W2Se3S [R3m] was studied in PET-OMAD-S (machine-learned potential) (remark: doubtful: it includes the strain energy of another functional's geometry), where its energy relative to the Cm ordering equals 0.761 meV atom⁻¹.
MoVTaO8 [P1] (ordered P1 structure with 80% unlike-atom pairs) was studied in PBE0 (remark: doubtful: it includes the strain energy of another functional's geometry), where its energy relative to the Cm ordering equals 0.133 meV atom⁻¹.
YScN2 [R-3m] was studied in GGA-PBE, where its energy relative to the Cm ordering equals -6.347 meV atom⁻¹.
ordered ZnTe0.75S0.25 [Cm] (ordered P1 structure with 46% unlike-atom pairs) was studied in LAK (remark: doubtful: it includes the strain energy of another functional's geometry), where its energy relative to the Cm ordering equals -10.16 meV atom⁻¹.
GST (Ge2Sb2Te5) [P1] (ordered P1 structure with 50% unlike-atom pairs) was studied in GGA-PBE, where its energy relative to the Cm ordering equals -3.269 meV atom⁻¹.
ordered InSb0.5As0.5 [Cm] (ordered R3m structure) was studied in HSE (remark: doubtful: it includes the strain energy of another functional's geometry), where its energy relative to the Cm ordering equals 10.98 meV atom⁻¹.
Within HSEsol, VTaCdO6 [P-1] (ordered P-1 structure with 33% unlike-atom pairs) (remark: doubtful: it includes the strain energy of another functional's geometry) is found to have an energy relative to the Cm ordering of -16.68 meV atom⁻¹.
Al2GaSb3 [Imm2] was studied in GGA-PBEsol, where its energy relative to the Cm ordering equals 0.164 meV atom⁻¹.
In5NP3As [Cc] (ordered Cc structure with 42% unlike-atom pairs) was studied in GGA-PBE, where its energy relative to the Cm ordering equals -1.407 meV atom⁻¹.
ordered Al0.25Ga0.75As0.5Sb0.5 [P1] (ordered P1 structure with 42% unlike-atom pairs) was studied in HSE (remark: doubtful: it includes the strain energy of another functional's geometry), where its energy relative to the Cm ordering equals -19.12 meV atom⁻¹.
ordered Al0.5Ga0.5As [Pmc21] was studied in revTPSS (remark: doubtful: it includes the strain energy of another functional's geometry), where its energy relative to the Cm ordering equals 0.612 meV atom⁻¹.
ordered Ta0.5Nb0.5C [C2/m] (ordered C2/m structure) was studied in revPBE (remark: doubtful: it includes the strain energy of another functional's geometry), where its energy relative to the Cm ordering equals 0.613 meV atom⁻¹.